First-principles data

At the DFT (PBEsol) level, Co substituting for Pt (site 3 of 4) in Pt9AlSn2 (P4/mmm) (1 in 36) shows a density of states within about 0.4 eV of the Fermi energy of 0.445 states/eV per atom, an electron spin polarization in an energy window around EF of -10.45 %, a total spin magnetic moment of the cell of 1.674 μ_B and a largest local magnetic moment (spin contribution) of 1.248 μ_B.
At the N12 level, vanadium incorporated on the Sc sublattice (next to 3 Se) in Co2Sc7Se2 (Imm2, orthorhombic) (1 out of 21) shows a density of states within about 0.4 eV of the Fermi energy of 0.889 states/eV per atom, an electron spin polarization in an energy window around EF of -2.71 %, a total spin magnetic moment of the cell of 0.749 μ_B and a largest local magnetic moment (spin contribution) of 1.493 μ_B.
According to OFR2, Rh2Cr2VTa7 (Cm, monoclinic) has a density of states within about 0.4 eV of the Fermi energy of 0.698 states/eV per atom.
At the HSEsol level, Pt substituting for Ti in Ti2AlC MAX phase (P63/mmc) (6.25% Pt) shows a density of states within about 0.4 eV of the Fermi energy of 0.281 states/eV per atom.
According to vdW-DF3-opt1, Mn incorporated on the Ta sublattice (next to 3 Nb and 5 W) in ordered Ta0.75Nb0.25W2 (P3m1, trigonal) (1 out of 12) has a density of states within about 0.4 eV of the Fermi energy of 0.487 states/eV per atom.
At the r²SCAN+SOC level, Sb incorporated on the Sn sublattice (site 2 of 2) in Sn3Pd12Nb (P4/mmm, tetragonal) (1 out of 6) shows a density of states within about 0.4 eV of the Fermi energy of 0.394 states/eV per atom.
According to DFT (PBEsol), Sn3Cd5Se8 (R-3m, rhombohedral) has a density of states within about 0.4 eV of the Fermi energy of 0.155 states/eV per atom.
At the DFT-LDA level, Sb substituting for Mn (next to 8 Mn) in Mn3Si (Fm-3m) (1 in 24) shows a density of states within about 0.4 eV of the Fermi energy of 1.048 states/eV per atom, an electron spin polarization in an energy window around EF of 42.87 %, a total spin magnetic moment of the cell of 9.222 μ_B and a largest local magnetic moment (spin contribution) of 1.925 μ_B.
According to DFT (PBEsol), a neutral vacancy on the Zr sublattice in GaPdRuZr (I-4m2, tetragonal) (32 atoms/cell) has a density of states within about 0.4 eV of the Fermi energy of 0.433 states/eV per atom.
At the DFT (r2SCAN) level, a neutral Cr-on-Mn antisite (site 1 of 2) in CrMn2GeS6 (R3, rhombohedral) (30 atoms/cell) shows a density of states within about 0.4 eV of the Fermi energy of 0.310 states/eV per atom, an electron spin polarization in an energy window around EF of 35.61 %, a total spin magnetic moment of the cell of 30.82 μ_B and a largest local magnetic moment (spin contribution) of 4.087 μ_B.
At the DFT (PBEsol) level, a neutral Rh-on-Ag antisite in Ag2RhCl6 (R-3) (36-atom cell) shows a density of states within about 0.4 eV of the Fermi energy of 0.631 states/eV per atom.
At the HISS level, a neutral C interstitial in Hf2InN (P63/mmc) (32-atom cell) shows a density of states within about 0.4 eV of the Fermi energy of 0.270 states/eV per atom.